Computed values

## RhSbSe4 (C2/m, #12)
HSE06 results
remark: doubtful: it includes the strain energy of another functional's geometry
formation energy per atom: -0.39 eV/atom

## La2PdPtAu2Al4 (Amm2, #38)
PBEsol results
formation energy per atom: -0.86 eV/atom

## Ba2Pt2Pd2P3 (I-4m2, #119)
r2SCAN+D3(BJ)-ATM results
formation energy per atom: -0.97 eV/atom

## YNiAl4Ge2 (R-3m, #166)
PET-OMat-S (machine-learned potential) results
formation energy per atom: -0.48 eV/atom

## ZnZr4In5 (P4/mmm, #123)
r2SCAN results
formation energy per atom: -0.29 eV/atom

## cesium hexabromouranate(IV) (Fm-3m, #225)
TM results
remark: doubtful: it includes the strain energy of another functional's geometry
formation energy per atom: -1.82 eV/atom

## PbCuTiH6 (F-43m, #216)
PBEsol results
formation energy per atom: 0.22 eV/atom

## SrGa4Ge3 (P4/mmm, #123)
MACE-MPA-0 (machine-learned potential) results
remark: doubtful: it relaxed to a cell whose proportions differ from the given one's by over 8%
formation energy per atom: -0.13 eV/atom

## AlGaS2 (Cm, #8)
LDA results
remark: doubtful: it includes the strain energy of another functional's geometry
formation energy per atom: -0.85 eV/atom

## FeNiSb (P-62m, #189)
WC results
remark: not the ground state
formation energy per atom: 0.10 eV/atom

## LiTlO (C2/m, #12)
rVV10 results
formation energy per atom: -1.27 eV/atom

## tin(II) oxalate (C2/c, #15)
r2SCAN+rVV10 results
formation energy per atom: -1.28 eV/atom

## YLa3O6 (R-3, #148)
MACE-MPA-0 (machine-learned potential) results
formation energy per atom: -3.54 eV/atom

## Ti4FeCo3 (I4/mmm, #139), ordered I4/mmm structure with 42% unlike-atom pairs
r2SCAN results
remark: doubtful: it includes the strain energy of another functional's geometry
formation energy per atom: -0.37 eV/atom

## CdAsP (C2, #5)
r2SCAN results
formation energy per atom: -0.15 eV/atom

## Re3PtS4Te4 (R3m, #160)
HSE06 results
remark: doubtful: it includes the strain energy of another functional's geometry
formation energy per atom: -0.36 eV/atom